Compound, Case, Theory, Remark, Reaction energy from separated reactants to product [eV]
"amorphous Si2N2O with 1.7 NH2, 3.4 OH and 3.4 NH per nm²", "etch step (*NH)(*O)Si(OH)2 + H2O(g) → (*NH)Si(OH)3 + *OH (H2O breaking the Si-O back bond, with a neighbouring group of the surface as the proton's relay; once the site has reacted with 1 H2O), at the Si that starts bonded to O at 1.62, O at 1.63, O at 1.66 and N at 1.71 Å, whose 1.66 Å bond breaks, 1.18 nm² cell", HSE06-D3(BJ)//r²SCAN+rVV10, "not checked against measurements; its edge-sharing tetrahedra may be unusually reactive; one patch of a glass that a learned potential made; one site of one small amorphous model; the surface is metastable, as it has a lower form", 0.45